With BLYP, we obtain for GaAlNb6 in Pm-3, No. 200 (remark: doubtful: it includes the strain energy of another functional's geometry) an E_f of -0.1 eV atom⁻¹.
With AM05, we obtain for Ga2ZnTi in P4/mmm, No. 123 an E_f of -0.4 eV atom⁻¹.
Calculations on SnGaMg2 in I4/mmm, No. 139 with DFT (PBEsol) yield an E_f of -0.2 eV atom⁻¹.
With r2SCAN meta-GGA, we obtain for Mo2Ge in P4/nmm an E_f of 0.0 eV atom⁻¹.
With SCAN, we obtain for Ga2B2P3Sb in R3m, No. 160 (remark: doubtful: it includes the strain energy of another functional's geometry) an E_f of -0.1 eV atom⁻¹.
Calculations on WNbZrN3 in P-3m1, No. 164 with HSE06 hybrid DFT (remark: doubtful: it includes the strain energy of another functional's geometry) yield an E_f of -0.9 eV atom⁻¹.
With r2SCAN meta-GGA, we obtain for HgRb2GeSe4 in I-4, No. 82 an E_f of -0.8 eV atom⁻¹.
Calculations on KLiMgO2 in C2/m with MACE-MPA-0 (machine-learned potential) yield an E_f of -2.0 eV atom⁻¹.
With r²SCAN+D4, we obtain for AuSr2LiO4 in P4/mmm, No. 123 an E_f of -2.1 eV atom⁻¹.
With AM05, we obtain for MgTiZr2C in P4/mmm an E_f of -0.3 eV atom⁻¹.
Calculations on AgCdAu6 in Cmmm, No. 65 with MS-B86bl (remark: doubtful: it includes the strain energy of another functional's geometry) yield an E_f of -0.1 eV atom⁻¹.
With DFT-LDA, we obtain for ZnCuAgSiSe4 in I-4, No. 82 an E_f of -0.3 eV atom⁻¹.
With PET-OMat-S (machine-learned potential), we obtain for ZnTi2La in P4mm, No. 99 an E_f of 0.0 eV atom⁻¹.
Calculations on W2Nb2CN3 in Pmm2, No. 25 with HSE06 hybrid DFT yield an E_f of -0.5 eV atom⁻¹.
Calculations on MoP2 in Fd-3m, No. 227 with PET-MAD-S 1.6 (machine-learned potential) yield an E_f of 0.6 eV atom⁻¹.
With MACE-MPA-0 (machine-learned potential), we obtain for InAlOs2O8 in P-1, No. 2 an E_f of -1.6 eV atom⁻¹.
With mBEEF, we obtain for Ti2TaCu6 in P6/mmm an E_f of -0.1 eV atom⁻¹.
Calculations on PtPdNa2P2S8 in Fmmm, No. 69 with r²SCAN+D3(BJ)-ATM yield an E_f of -0.7 eV atom⁻¹.
With r2SCAN meta-GGA, we obtain for Zr2NTe in P63/mmc an E_f of -1.3 eV atom⁻¹.
With PET-MAD-S 1.6 (machine-learned potential), we obtain for Au2ScSb in I4/mmm, No. 139 an E_f of -0.6 eV atom⁻¹.
Calculations on InMgCaNaBr6 in R3, No. 146 with MACE-MPA-0 (machine-learned potential) yield an E_f of -1.6 eV atom⁻¹.
Calculations on AlCuBaSi2 in I-4m2, No. 119 with r²SCAN+SOC yield an E_f of -0.3 eV atom⁻¹.
With MACE-MPA-0 (machine-learned potential), we obtain for Au2RbK3Sb2 in Pm, No. 6 an E_f of -0.5 eV atom⁻¹.
Calculations on Ni3Co2Ti3 in P-62m, No. 189 with r2SCAN meta-GGA yield an E_f of -0.3 eV atom⁻¹.